* Al₃Ta (I4/mmm), TiAl3 prototype, Pearson symbol tI8: PBEsol (remark: not checked against measurements) Schottky disorder energy per formula unit, well-separated vacancies 6.08 eV, antisite defect pair formation energy in the dilute limit, without binding energy 3.52 eV, Al Frenkel defect formation energy per pair, non-interacting limit 5.68 eV, Ta Frenkel defect formation energy per pair, non-interacting limit 8.09 eV
* Al3Y (P63/mmc): r2SCAN (remark: not checked against measurements) Schottky disorder energy per formula unit, well-separated vacancies 6.63 eV, antisite defect pair formation energy in the dilute limit, without binding energy 4.61 eV, Al Frenkel defect formation energy per pair, non-interacting limit 4.96 eV, Y Frenkel defect formation energy per pair, non-interacting limit 7.10 eV